HSE06 + one-dimensional multiphonon theory gives a Pt-on-Al substitution in α-Al₂O₃ (spin-polarized, total moment 1 μB at charge state +2 and 0 μB at charge state +1) (remark: such values missed their lab check badly, and real capture can be far faster) a hole trapping cross-section at 300 K, direct multiphonon mechanism, trap charge +1 before capture of 2.6e-20 cm², a hole trapping cross-section at 150 K, direct multiphonon mechanism, trap charge +1 before capture of 1.4e-21 cm², a hole trapping cross-section at 450 K, direct multiphonon mechanism, trap charge +1 before capture of 1.7e-19 cm², a direct multiphonon rate coefficient for hole capture at T = 300 K into the defect with initial charge q = +1 of 2.1e-13 cm³/s and an E_a of the hole-capture cross-section σ_p(T) around 300 K (initial charge state q = +1) of 0.12 eV.
r2SCAN gives a self-supporting film (orientation (001), thickness 0.71 nm) of Si₂Ti (#63) (4-layer slab) (remark: this method missed its lab check on elements' work functions) a work function Φ of 4.51 eV.
HSE06 ΔSCF on r2SCAN geometries gives the complex formed by a B-on-Be substitution and a B-on-Be substitution in wurtzite BeO (charge 0, atom: O with 1 B at 1.40 Å and 2 Be at 1.57 to 1.58 Å, 1.4 Å from the defect) (remark: such values missed their lab check) an O 1s core-electron binding energy shift (ΔCEBE) relative to the pristine lattice of -0.71 eV.
ωB97M-V/SMD//B3LYP-D4 predicts that the reaction of H₃O⁺(aq) with the SiO₂ model cluster Si(OSiH₃)(OH)₂-OSiH₃ that hydrolyzes the Si–O bond (4 extra explicit H2O, [etchant] = 1 M, associative pathway) (remark: this method missed its lab check; probably too high, as the hydronium must stay beside the bond) has a ΔE_elec of TS3 relative to the reactant asymptote, Si-O bond rupture and 2 H transfers of 13.0 kJ mol⁻¹ and an electronic energy of the product complex relative to the isolated reactants of -25.6 kJ mol⁻¹.
BEEF-vdW on rev-vdW-DF2 geometries predicts that an ordered monolayer of the carboxylic acid C5H10O2 (R-COOH → RCOO* + H*, R = butyl, H* on a surface anion) on bare RuO2(110) (remark: not checked against measurements; r2SCAN+rVV10's magnetism here may be an artefact; a small difference, which magnifies errors; at one density or more, not every molecule is bonded to the surface; at one density or more, protons moved, so the layer isn't quite the equation's product; at one density or more, without spin, though the layer may be magnetic) has an incremental reaction energy per added molecule (3.40 → 5.10 nm⁻², negative if exothermic) of -0.8 eV.
DD-PBE0 on HSE06 geometries gives the complex formed by an As-on-N substitution and a Fe-on-Ga substitution in wurtzite GaN (#186) (charge -1, spin 2, about C1 symmetry, nucleus: Ga with 4 N at 1.90 to 1.96 Å, 3.27 Å from the atom with the most spin) a ⁶⁹Ga quadrupole coupling constant of -16.6 MHz and a net unpaired spin inside the atomic Voronoi polyhedron of 0.006 electrons.
B3LYP-D4/C-PCM gives the intermediate state in Mo-O bond cleavage by F⁻(aq) in MoO₃ modeled as the cluster MoO₂(OH)-OMoO₂OH (6 further explicit waters, etchant at 1 mol/L, a path on which the metal first binds the new group; at this point: with the bond whole and a new group other than water on the metal) an internuclear distance of the scissile Mo–O bond to the leaving group of 1.900 Å, a Mo-F bond length (entering group) of 1.928 Å and an angle of the new bond relative to the bond to the leaving group of 152 deg.
HISS gives an O vacancy near the interface of HfO2 on GaN(0001) (2.1 Å into the amorphous HfO2 from interface 2, the N face, (000-1), of GaN against HfO2, at a site bonded to 3 Hf) (remark: one site in one model; the same calculation in HSE06 missed its lab check) an ε(+1/0) − E_VBM, GaN of 3.24 eV.